orthorhombic Bi1 N4 Pb1 Th4 (Cmme) by HSE06 -> calculated energy band gap 0.00 eV